compound & symmetry & functional & VRH shear modulus G [GPa] & Young's modulus E in the Hill approximation [GPa] & highest zone-center phonon frequency of the computed cell [1/cm] & mixing energy relative to Li2ZnBr4 and Li2ZnCl4 in the P-42m structure [meV/atom] & Voigt-Reuss-Hill Poisson ratio ν_VRH & polycrystalline P-wave velocity [km/s] \\
\hline
ZnLi2BrCl3 & Cm & DFT-PBEsol & 6.84 & 17.99 & 366.1 & 1.123 & 0.315 & 3.077 \\